Simulation summary

formula & space group & case & functional & remark & result \\
\hline
SiClF₃* dissociation into SiF₃* and Cl* on the Si-terminated (112) surface of tetragonal WSi₂ with 9.6 preadsorbed F atoms per nm² & - & 1.24 nm² cell & rev-vdW-DF2 & this method missed its lab check on clean surfaces' barriers; the surface itself rearranges; the barrier may be too high, as the path starts above the reactants' lowest state; the layer rearranges into a higher form than its reference, and a lower one may exist; may include a further rebuilding of the surface & activation barrier from the adsorbed reactant 2.29 eV \\
cubic InAl₃As₄ & P4̄3m, #215 & substitutional Mo impurity at the Al site, an ordered alloy & HSE06 & - & highest stable charge 1 e \\
NH₂ on the Si(100)-(2×1):Br surface, one Br on every dimer atom & - & coverage 0.85 per nm², intact & HSE06-D3//r2SCAN+rVV10 & not checked against measurements; at best metastable, as a reacted form is lower in r2SCAN+rVV10; a bond of the surface opens & adsorption energy (negative if bound) -1.54 eV \\
orthorhombic zirconium disilicide & Cmcm, #63 & C49 structure, axes c < a < b, in tension along [100], other stresses relaxed & PBEsol & - & true tensile stress (at 1% tensile strain) 1.94 GPa; true tensile stress (at 2.5% tensile strain) 4.69 GPa; true tensile stress (at 5% tensile strain) 9.04 GPa; true tensile stress (at 7.5% tensile strain) 12.9 GPa \\
hexagonal ruthenium & P6₃/mmc, #194 & O_i–P_Ru defect pair, 96-site supercell & PBEsol on rescaled r2SCAN geometries & not checked against measurements & binding energy (of the most stable configuration found, positive if they attract) 1.402 eV \\
reaction Rh(acac)(cod)* → Rh(acac)* + cod* on Rh(211) precovered with 5.6 CH3 per nm² & - & 1.78 nm² cell, acac: acetylacetonate, cod: 1,5-cyclooctadiene & harmonic transition-state theory on optB88-vdW//rev-vdW-DF2 & the same calculation in rev-vdW-DF2 missed its lab check on clean surfaces' barriers; the layer rearranges into a higher form than its reference, and a lower one may exist; a lower path may have been missed; DFT didn't follow the whole path; may be too fast, as any rise to the separated fragments isn't counted & log10 of the forward rate constant in s⁻¹ (200 °C) -19.9; log10 of the forward rate constant in s⁻¹ (300 °C) -14.2; log10 of the forward rate constant in s⁻¹ (400 °C) -10.3; log10 of the reaction probability per collision from the gas (300 °C, if the layer doesn't block it) -24.2 \\
amorphous Ga-Zn oxide (Ga:Zn = 2:1) & - & O atom (bonded to 2 Ga and 1 Zn at 1.82 to 1.93 Å), defect-free, quenched sample 8 & LAK on r2SCAN geometries & such values missed their lab check; a learned potential made the glass & quadrupole coupling C_Q of ¹⁷O 3.79 MHz \\
gas-phase dissociative electron attachment e⁻ + Te(tBu)Cl → Te(tBu) + Cl⁻ & - & - & ωB97M-V//ωB97X-D3(BJ) & not checked against measurements & thermochemical threshold energy at 0 K -0.86 eV \\
amorphous In-Zn oxide (In:Zn = 1:1) & - & 90 O atoms, defect-free, quenched sample 5 & r2SCAN with semicore states & such values missed their lab check; a learned potential made the glass & mean size of the quadrupole coupling C_Q of ¹⁷O (over all) 2.74 MHz; mean size of the quadrupole coupling C_Q of ¹⁷O (over the 16 bonded to 3 metals) 4.16 MHz; mean size of the quadrupole coupling C_Q of ¹⁷O (over the 71 bonded to 4 metals) 2.46 MHz; mean size of the quadrupole coupling C_Q of ¹⁷O (over the 3 bonded to 5 metals) 1.57 MHz \\
amorphous SiO2 with 1.4 free OH per nm² & - & reaction Si* + NbCl5(g) → [1 Nb in Si's place, with 1 Cl adsorbed]* + SiCl4(g) at a top Si atom (originally bonded to 4 O), 1.45 nm² cell & r2SCAN+rVV10 & not checked against measurements; a state may be metastable; one patch of a glass that a learned potential made; the site is in a strained three-membered ring; the surface is metastable, as it has a lower form & reaction energy of the conversion -0.02 eV \\
vacancy-compensated In-doped zinc-blende ZnO (In on 12.5% and vacancies on 6.25% of cation sites) & - & stress-free, one quasi-random Zn39In6O48 cell & r2SCAN & not checked against measurements & lattice constant a 4.576 Å \\
tetragonal lead titanate & P4mm, #99 & substitutional Ir impurity at the Pb site & HSE06 & - & distance from the Ir atom to its nearest neighbour, O (charge 0) 1.95 Å; displacement of the Ir atom from the lattice site (charge 0) 1.43 Å; distance from the Ir atom to its nearest neighbour, O (charge -1) 2.03 Å; displacement of the Ir atom from the lattice site (charge -1) 1.55 Å \\
monolayer SnSSe on monolayer PtSe₂, Se-Sn-S from the bottom, in AbC AbC stacking & - & sites lettered from the bottom, anions in capitals, strained to a common lattice & rev-vdW-DF2 & not checked against measurements; sensitive to the choice of valence shells & interlayer spacing between the facing atomic planes 2.845 Å \\
Ga-site vacancy close to the SiO₂/GaN(11̄00) interface & - & 6.2 Å into the GaN from interface 2, at a site bonded to 4 N & TASK & one site in one model; the defect moves or rebonds away from this site; a broken-symmetry spin state; the same calculation in HSE06 missed its lab check & effective correlation energy U (charge +2) -0.48 eV; effective correlation energy U (charge +1) 0.40 eV \\
amorphous In-Ga-Zn oxide (In:Ga:Zn = 1:4:1) & - & O atom (neighbours Ga at 1.79 Å (which has 4 O), Ga at 1.95 Å (5 O), Zn at 1.97 Å (4 O)), defect-free, quenched sample 6 & LAK ΔSCF on r2SCAN geometries & not checked against measurements; a learned potential made the glass & core-level O 1s binding-energy shift (relative to its element's mean in the defect-free film) -0.33 eV \\
Mg3CdTe4 & P-43m & I on Te's site, an ordered alloy & r2SCAN+rVV10 with HSE06 band edges & spin-orbit coupling matters here, and is left out; the host's gap may be too narrow; this method missed its lab check & transition level above valence band (+1/-1) 2.60 eV; transition level below conduction band (+1/-1) 0.15 eV \\
gallium nitride & - & substitutional In impurity at the Ga site neighboring a vacancy on the Ga sublattice, charge -1, spin 1, about Cs symmetry, nucleus: Ga with 4 N at 1.92 to 1.95 Å, 1.93 Å from the atom with the most spin, mean of 2 alike & PBEsol on HSE06 geometries & - & net spin on the atom (in its Voronoi cell) 0.001 electrons \\
antipolar Pbca phase of HfO₂ with Y substituted on 6.25% of the cation sites and 1.56% of the O sites vacant for charge compensation & - & clamped to the polar phase's (001) plane at +3% biaxial strain, in its own lowest orientation, one quasi-random Hf30Y2O63 cell & LDA & not checked against measurements & energy relative to the polar Pca21 film -28.7 meV per formula unit \\
an extra H atom in amorphous Ru70Ta30 & - & in one cell, at the most stable site, with nearby atoms Ru 1.84, Ru 1.85, Ru 2.02, Ta 2.31, Ta 2.48 Å away, without zero-point energy & PBEsol on rescaled r2SCAN geometries & the same calculation in r2SCAN missed its lab check on diffusion barriers; a learned potential made the glass & solution energy at the most stable site (per atom, from H2 gas) -0.42 eV \\
amorphous Ga2O3 & - & O atom (bonded to 3 Ga at 1.81 to 2.15 Å), defect-free, quenched sample 6 & LAK on r2SCAN geometries & such values missed their lab check; a learned potential made the glass & quadrupole coupling C_Q of ¹⁷O 3.38 MHz \\
I loss from SiH₂I₂* to give SiH₂I* and I* on the Si-terminated (101̄2) facet of TaSi₂ already carrying 11.8 Si adatoms per nm² & - & 1.53 nm² cell & r2SCAN+rVV10//rev-vdW-DF2 & the same calculation in rev-vdW-DF2 missed its lab check on clean surfaces' barriers & activation barrier from the adsorbed reactant 0.38 eV; reverse activation barrier from the separately adsorbed products 1.81 eV; energy of the transition state relative to the gas-phase reactant -0.30 eV \\
amorphous In-Ga-Zn oxide (In:Ga:Zn = 1:1:4) & - & Zn atom (bonded to 5 O; 3.52 Å from the defect) at an O vacancy with one H 4.2 Å away (charge -1; as H on metal; the missing O was bonded to 4 Zn; the metals nearest to the vacant site are Zn at 1.5 Å, Zn at 1.7 Å, In at 2.1 Å, Zn at 2.7 Å and Zn at 3.3 Å) & r2SCAN & not checked against measurements; a learned potential made the glass; it may ionize in a larger cell; metals trap two of the electrons, and in HSE06 such forms are almost never as stable as charge +1; without the cell's charged background, about 0.2 eV higher per unit of positive charge; with the core hole its sign may differ & initial-state Zn 1s binding-energy shift (relative to its element's mean in the defect-free film) -0.33 eV; initial-state Zn 1s binding-energy shift (relative to the same atom without the defect) 0.13 eV \\
hexagonal niobium disilicide & P6₂22, #180 & H interstitial defect, under 1 bar of H2, if no compound forms & RPBE on rescaled r2SCAN geometries & not checked against measurements & log10 of the solubility in H atoms per host atom (100 °C) -15.9; log10 of the solubility in H atoms per host atom (400 °C) -10.4; log10 of the solubility in H atoms per host atom (800 °C) -7.9 \\
amorphous Ga-Zn oxide (Ga:Zn = 1:1) & - & Ga atom (neighbours O at 1.82, 1.84, 1.85 and 1.85 Å; nearest metal Ga at 2.94 Å; 2.8 Å from the defect) at interstitial H (charge +1; as a hydroxyl; nearest metals Ga at 2.4 Å, Zn at 2.7 Å, Ga at 2.8 Å, Zn at 2.8 Å and Ga at 3.4 Å) & HSE06 on r2SCAN geometries & such values missed their lab check; a learned potential made the glass & quadrupole coupling C_Q of ⁷¹Ga 5.0 MHz; field-gradient asymmetry η 0.37 \\
Si0.5Ge0.5(100), with OH on each dimer's Si and H on its Ge, on alternate sides of the row & - & etch step (*GeH)(*Si)2Si(OH) + HF(g) + HF(g) → (*GeH)(*Si)SiF(OH) + *SiH + HF(g) (HF breaking the Si-Si back bond, with a second HF as the proton's relay), at the Si that starts bonded to O at 1.66, Si at 2.35, Si at 2.36 and Ge at 2.47 Å, whose 2.35 Å bond breaks, 1.22 nm² cell & rev-vdW-DF2//r2SCAN+rVV10 & not checked against measurements; a better way to the gas may need less; one random arrangement of the alloy & desorption energy of the gaseous product 0.49 eV \\
tetragonal Al₃Hf & I4/mmm, #139 & N interstitial defect neighboring a vacancy on the Al sublattice, vacancy on the 4d Al site, in a hole beside the vacant site, D022 structure & r2SCAN + defect scattering theory & not checked against measurements & residual resistivity in the dilute limit (averaged over directions) 25.9 μΩ cm per at.%; residual resistivity in the dilute limit (along a) 26.3 μΩ cm per at.%; residual resistivity in the dilute limit (along c) 25.2 μΩ cm per at.% \\
rhombohedral indium gallium zinc oxide & R3m, #160 & substitutional Be impurity at the Ga site, ordered model, charge +1 & HSE06 (partly with r2SCAN force constants) + T-matrix & not checked against measurements; the defect's scattering is probably a little low; a charged defect's resonance can depend on the cell's size; the real, disordered material conducts heat much less well & lowest resonant phonon-scattering frequency (sharp or broad, from the scattering phase shifts) 2.2 THz \\
aminated monoclinic HfO₂(001) bearing 3.8 μ-NH₂ and 3.8 μ-OH per nm² & - & band of the bend of OH bonded to two Hf and Mo (the lower in wavenumber of 2 such; 2 modes per cell) at the reacting site after the step N-H* + MoO2Cl2 → N-MoO2Cl* + HCl, 1.1 nm² cell & PBEsol & not checked against measurements; the product may have lower forms; less sure, as it couples to atoms that were held & infrared intensity (per cell, field normal to the surface) 19 km/mol \\
cubic diamond (carbon) & - & substitutional Mg atom neighboring a substitutional Sn atom, charge 0, atom: C with 3 C at 1.49 to 1.61 Å, 1 Mg at 1.85 Å and 1 Sn at 2.32 Å, 1.8 Å from the defect & r2SCAN ΔSCF & such values missed their lab check; one k-point can split like atoms by about 0.3 eV & core-level C 1s binding-energy shift (relative to the perfect crystal) -1.78 eV; initial-state part of the C 1s shift (relative to the perfect crystal) -1.55 eV; final-state (screening) part of the C 1s shift (relative to the perfect crystal) -0.23 eV \\
amorphous mixed oxide of indium, gallium and zinc in the atomic proportions 2:1:2 & - & O atom (bonded to 1 In, 1 Ga and 1 Zn; 3.73 Å from the defect) at an O vacancy holding one H (charge -1; as H on metal; the missing O was bonded to 2 In and 2 Zn; nearest metals In at 2.0 Å, Zn at 2.0 Å, In at 2.1 Å, Zn at 2.3 Å and Ga at 3.4 Å) & r2SCAN & not checked against measurements; a learned potential made the glass; it may ionize in a larger cell; metals trap two of the electrons, and in HSE06 such forms are almost never as stable as charge +1; without the cell's charged background, about 0.2 eV higher per unit of positive charge; with the core hole its sign may differ & initial-state O 1s binding-energy shift (relative to its element's mean in the defect-free film) -0.14 eV; initial-state O 1s binding-energy shift (relative to the same atom without the defect) -0.03 eV \\
c-indium oxide & - & substitutional Br impurity at the O site, net spin 0 μB at charge +3 and 1 μB at charge +2 & DD-r2SCAN & the host also self-traps holes; such barriers missed their lab check, and real ones can be far lower & classical capture barrier from the configuration-coordinate curves (hole capture at charge +2) 0.33 eV \\
amorphous InGaO_x (In/Ga = 3/1) & - & O atom (bonded to 3 In; 2.97 Å from the defect) at an O vacancy holding one H (charge +1; as H on metal; the missing O was bonded to 3 In; nearest metals In at 2.2 Å, In at 2.5 Å, In at 2.6 Å, In at 2.8 Å and Ga at 3.0 Å) & HSE06 on r2SCAN geometries & such values missed their lab check; a learned potential made the glass & quadrupole coupling C_Q of ¹⁷O 5.23 MHz \\